Simulation summary

bismuth trifluoride (BiF3) in P63/m
functional: r2SCAN
formation energy: -2.6 eV/atom
measured: BiF3 (phase not stated): formation enthalpy -910.8 kJ/mol (298 K)

yttrium fluoride (YF3) in Cmcm
functional: HSE06
formation energy: -4.3 eV/atom
measured: YF3 (orthorhombic, Pnma): formation enthalpy -1718 kJ/mol